Simulation summary

1. MgZnO2 (Pmc2₁) with 6.25% Sn substitution for Zn (1.3×10²¹ cm⁻³), neutral dopants arranged periodically in an ordered alloy, fixed undoped r2SCAN cell, without spin-orbit interaction: r2SCAN meta-GGA (remark: not checked against measurements) theoretical mean energy of the Sn s level in the gap (above the valence band edge) 1.64 eV, theoretical bottom of the Sn s level in the gap (above the valence band edge) 1.59 eV, theoretical top of the Sn s level in the gap (above the valence band edge) 1.69 eV, filling of the Sn s level in the gap 100 %, share on Sn of the Sn s level in the gap 27 %